Computed values

r2SCAN+U predicts that CrCl2 in Pnnm, No. 58 has a me*[001] of 1.3 m₀, an effective electron mass in the a direction of 7.8 m₀ and an electron m* (∥ b) of 9.3 m₀. r2SCAN+rVV10 gives C12H14Cl4CuF2N2 in P21/c, No. 14 an electron m* (∥ b) of 2.1 m₀ and a me*[001] of 2.2 m₀. r2SCAN+rVV10 predicts that C13H11ClO4 in P-1 has an effective electron mass in the a direction of 1.4 m₀, an electron effective mass at 4° from the normal to the ac plane of 7.7 m₀ and an electron effective mass at 3° from the normal to the ab plane of 27 m₀. r2SCAN+rVV10 predicts that LiRhI4 in C2/m has an electron m* (∥ b) of 0.45 m₀, an effective electron mass at 18° to the a direction of 2.7 m₀ and an electron effective mass at 18° from the normal to the ab plane of 6.2 m₀. r²SCAN predicts that KAuO2 in Pmmm has an effective electron mass in the a direction of 0.53 m₀, a me*[001] of 0.75 m₀ and an electron m* (∥ b) of 3.4 m₀. r2SCAN+rVV10 predicts that Sr2SnS3 in C2/c has an electron m* (∥ b) of 0.16 m₀, an electron m* at 7° relative to [10−1] of 1.0 m₀ and an electron m* at 20° relative to [101] of 2.0 m₀. r2SCAN+rVV10 gives Rb3K5Cl8 in R-3m, No. 166 a me* in the ab plane of 0.44 m₀ and a me*[001] of 0.45 m₀. r2SCAN+U+rVV10 gives CsFeI4 in P21/c an electron m* (∥ b) of 8.9 m₀, an electron m* at 9° relative to [101] of 31 m₀ and an electron m* at 17° relative to [10−1] of 42 m₀.